DFT results

At the LAK on r²SCAN geometries level, heavily doped InAs (F-43m) with 1.56% substitution of In by Zn ([Zn] = 2.8×10²⁰ cm⁻³) (non-SOC calculation, ordered array of charge-neutral dopants, undoped r2SCAN+rVV10 cell parameters) (remark: not checked against measurements) shows a ΔE_V on doping (host-core aligned) of 0.035 eV, a valence-band-edge spectral weight after doping of 98 %, a zinc character of the valence band edge of 0.9 %, a conduction-band shift ΔE_c relative to the undoped crystal, aligned at the host cores of 0.026 eV, a conduction-band-edge spectral weight after doping of 100 % and a fraction of the conduction band edge state on zinc of 0.6 %. According to HSE06 on r²SCAN geometries, Fd-3m diamond containing 1.4×10²¹ cm⁻³ of substitutional N (0.781% of all C sites) (non-SOC calculation, ordered array of charge-neutral dopants, undoped r2SCAN cell parameters, dopant point group 3m) (remark: not checked against measurements) has a ΔE_V on doping (host-core aligned) of -0.010 eV, a valence-band-edge spectral weight after doping of 97 %, a nitrogen character of the valence band edge of 2.0 %, an energy of the minority-spin valence band edge relative to the majority-spin edge of 0.028 eV, a conduction-band shift ΔE_c relative to the undoped crystal, aligned at the host cores of -0.066 eV and a conduction-band-edge spectral weight after doping of 77 %. According to r²SCAN, tantalum-doped β-Ga2O3 (C2/m) at a doping level of 9.5×10²⁰ cm⁻³ (2.5% of the gallium sites) (periodic neutral impurity centers, 6 O in the first coordination shell, pristine r2SCAN lattice vectors, non-SOC calculation) (remark: not checked against measurements) has a ΔE_V on doping (host-core aligned) of -0.046 eV, a valence-band-edge spectral weight after doping of 96 %, a tantalum character of the valence band edge of 0.0 %, an energy of the minority-spin valence band edge relative to the majority-spin edge of 0.001 eV, a conduction-band shift ΔE_c relative to the undoped crystal, aligned at the host cores of 0.004 eV and a conduction-band-edge spectral weight after doping of 93 %. According to LAK on r²SCAN geometries, F-43m InAs with [Cd_In] = 1.1×10²¹ cm⁻³ (6.25% of In sites) (non-SOC calculation, ordered array of charge-neutral dopants, undoped r2SCAN+rVV10 cell parameters) (remark: not checked against measurements) has a ΔE_V on doping (host-core aligned) of 0.123 eV, a valence-band-edge spectral weight after doping of 97 %, a cadmium character of the valence band edge of 3.4 %, a conduction-band shift ΔE_c relative to the undoped crystal, aligned at the host cores of 0.122 eV, a conduction-band-edge spectral weight after doping of 98 % and a fraction of the conduction band edge state on cadmium of 2.4 %. At the LAK on r²SCAN geometries level, Ge-doped SnO2 (P42/mnm, 3.12% of Sn sites substituted, 8.6×10²⁰ cm⁻³) (neutral dopants arranged periodically, fixed undoped r2SCAN cell, without spin-orbit interaction) (remark: not checked against measurements) shows a ΔE_V on doping (host-core aligned) of 0.045 eV, a valence-band-edge spectral weight after doping of 97 %, a germanium character of the valence band edge of 0.0 %, a conduction-band shift ΔE_c relative to the undoped crystal, aligned at the host cores of -0.066 eV, a conduction-band-edge spectral weight after doping of 99 % and a fraction of the conduction band edge state on germanium of 2.3 %. At the LAK on r²SCAN+rVV10 geometries level, WS2 (2H polytype, P63/mmc) containing 7.7×10²⁰ P atoms per cm³ on 2.08% of its S lattice sites (non-SOC calculation, bulk layered phase, ordered array of charge-neutral dopants, undoped lattice constants from r2SCAN+rVV10) (remark: not checked against measurements) shows a ΔE_V on doping (host-core aligned) of 0.106 eV, a valence-band-edge spectral weight after doping of 95 %, a phosphorus character of the valence band edge of 3.3 %, a conduction-band shift ΔE_c relative to the undoped crystal, aligned at the host cores of 0.029 eV, a conduction-band-edge spectral weight after doping of 98 % and a fraction of the conduction band edge state on phosphorus of 0.2 %. According to TASK on r²SCAN geometries, Al-substituted ZnO (P63mc, Zn-site dopant fraction 6.25%, dopant concentration 2.6×10²¹ cm⁻³) (neutral dopants arranged periodically, fixed undoped r2SCAN cell, without spin-orbit interaction) (remark: not checked against measurements) has a ΔE_V on doping (host-core aligned) of -0.034 eV, a valence-band-edge spectral weight after doping of 75 %, an aluminum character of the valence band edge of 0.0 %, a conduction-band shift ΔE_c relative to the undoped crystal, aligned at the host cores of -0.185 eV, a conduction-band-edge spectral weight after doping of 99 % and a fraction of the conduction band edge state on aluminum of 2.1 %. According to LAK on r²SCAN+rVV10 geometries, 2H-WS2 (P63/mmc) with P on 1% of the S sites (3.7×10²⁰ cm⁻³) (bulk layered crystal, periodic array of neutral dopants, at the undoped r2SCAN+rVV10 lattice, no spin-orbit coupling) (remark: not checked against measurements) has a ΔE_V on doping (host-core aligned) of 0.055 eV, a valence-band-edge spectral weight after doping of 97 %, a phosphorus character of the valence band edge of 1.8 %, a conduction-band shift ΔE_c relative to the undoped crystal, aligned at the host cores of 0.016 eV, a conduction-band-edge spectral weight after doping of 99 % and a fraction of the conduction band edge state on phosphorus of 0.1 %. According to LAK on r²SCAN geometries, Pb-doped Ge (Fd-3m, 6.8×10²⁰ cm⁻³, 1.56 at.% substitutional Pb) (periodic charge-neutral doping, pristine r2SCAN lattice constants, SOC not included, using the L-valley conduction band edge) (remark: not checked against measurements) has a ΔE_V on doping (host-core aligned) of 0.048 eV, a valence-band-edge spectral weight after doping of 97 %, a lead character of the valence band edge of 3.0 %, a conduction-band shift ΔE_c relative to the undoped crystal, aligned at the host cores of 0.001 eV, a conduction-band-edge spectral weight after doping of 98 % and a fraction of the conduction band edge state on lead of 0.8 %. According to r²SCAN, Bi-doped Si (Fd-3m, 9.2×10²⁰ cm⁻³, 1.85 at.% substitutional Bi) (neutral dopants arranged periodically, fixed undoped r2SCAN cell, without spin-orbit interaction) (remark: not checked against measurements) has a ΔE_V on doping (host-core aligned) of -0.022 eV, a valence-band-edge spectral weight after doping of 98 %, a bismuth character of the valence band edge of 4.7 %, a conduction-band shift ΔE_c relative to the undoped crystal, aligned at the host cores of -0.083 eV, a conduction-band-edge spectral weight after doping of 94 % and a fraction of the conduction band edge state on bismuth of 4.9 %. According to r²SCAN, ZnO (space group P63mc) with 2.08% Sn occupancy of the Zn sites (8.8×10²⁰ Sn atoms per cm³) (neutral dopants arranged periodically, fixed undoped r2SCAN cell, without spin-orbit interaction) (remark: not checked against measurements) has a ΔE_V on doping (host-core aligned) of -0.012 eV, a valence-band-edge spectral weight after doping of 95 % and a tin character of the valence band edge of 0.0 %. According to LAK on r²SCAN geometries, Si3Ge (P-4m2) with Bi on 4.17% of the Si sites (1.5×10²¹ cm⁻³) (ordered alloy, periodic array of neutral dopants, site beside 2 Si and 2 Ge, at the undoped r2SCAN lattice, site symmetry mm2, no spin-orbit coupling) (remark: not checked against measurements; another form is close in energy, and other methods may prefer it) has a ΔE_V on doping (host-core aligned) of -0.032 eV, a valence-band-edge spectral weight after doping of 96 %, a bismuth character of the valence band edge of 6.5 %, a conduction-band shift ΔE_c relative to the undoped crystal, aligned at the host cores of -0.071 eV, a conduction-band-edge spectral weight after doping of 96 % and a fraction of the conduction band edge state on bismuth of 2.8 %. At the r²SCAN level, Zr-doped SnO2 (P42/mnm, 6.25% of Sn sites substituted, 1.7×10²¹ cm⁻³) (neutral dopants arranged periodically, fixed undoped r2SCAN cell, without spin-orbit interaction) (remark: not checked against measurements) shows a ΔE_V on doping (host-core aligned) of -0.005 eV, a valence-band-edge spectral weight after doping of 100 %, a zirconium character of the valence band edge of 0.0 %, a conduction-band shift ΔE_c relative to the undoped crystal, aligned at the host cores of 0.278 eV, a conduction-band-edge spectral weight after doping of 90 % and a fraction of the conduction band edge state on zirconium of 0.9 %. According to LAK on r²SCAN geometries, molybdenum-doped β-Ga2O3 (C2/m) at a doping level of 9.5×10²⁰ cm⁻³ (2.5% of the gallium sites) (periodic neutral impurity centers, 6 O in the first coordination shell, pristine r2SCAN lattice vectors, non-SOC calculation) (remark: not checked against measurements) has a ΔE_V on doping (host-core aligned) of -0.019 eV, a valence-band-edge spectral weight after doping of 99 %, a molybdenum character of the valence band edge of 0.1 %, an energy of the minority-spin valence band edge relative to the majority-spin edge of 0.013 eV, a conduction-band shift ΔE_c relative to the undoped crystal, aligned at the host cores of 0.082 eV and a conduction-band-edge spectral weight after doping of 97 %. At the LAK on r²SCAN+rVV10 geometries level, MoSe2 (2H polytype, P63/mmc) containing 3.2×10²⁰ Ta atoms per cm³ on 2% of its Mo lattice sites (non-SOC calculation, bulk layered phase, ordered array of charge-neutral dopants, undoped lattice constants from r2SCAN+rVV10) (remark: not checked against measurements) shows a ΔE_V on doping (host-core aligned) of 0.041 eV, a valence-band-edge spectral weight after doping of 96 %, a tantalum character of the valence band edge of 1.8 %, a conduction-band shift ΔE_c relative to the undoped crystal, aligned at the host cores of 0.018 eV, a conduction-band-edge spectral weight after doping of 98 % and a fraction of the conduction band edge state on tantalum of 0.2 %. According to LAK on r²SCAN geometries, substitutional Si_(1−x)Bi_x (Fd-3m, x = 3.12%, [Bi] = 1.5×10²¹ cm⁻³) (neutral dopants arranged periodically, fixed undoped r2SCAN cell, without spin-orbit interaction) (remark: not checked against measurements) has a ΔE_V on doping (host-core aligned) of -0.034 eV, a valence-band-edge spectral weight after doping of 97 %, a bismuth character of the valence band edge of 7.0 %, a conduction-band shift ΔE_c relative to the undoped crystal, aligned at the host cores of -0.177 eV, a conduction-band-edge spectral weight after doping of 82 % and a fraction of the conduction band edge state on bismuth of 11 %.